HSE06+D3 predicts that AuPS2 (space group Pm) has a shortest P–neighbor distance in the first coordination shell of 1.993 Å and a distance from phosphorus to the furthest atom in its first coordination sphere of 2.275 Å. r²SCAN gives SrCa5P3At3 (space group Cm) a shortest P–neighbor distance in the first coordination shell of 2.851 Å and a distance from phosphorus to the furthest atom in its first coordination sphere of 3.006 Å. r²SCAN predicts that Al$_{3}$GaN$_{3}$P (space group Cm, no. 8) has a shortest P–neighbor distance in the first coordination shell of 2.200 Å and a distance from phosphorus to the furthest atom in its first coordination sphere of 2.242 Å.